We ran r²SCAN+rVV10 on Na5NbS4Cl2 in Amm2 and found that its formation energy is -1.55 eV/atom.

We ran r²SCAN on YbMnSi in Pnma and found that its formation energy is -0.57 eV/atom.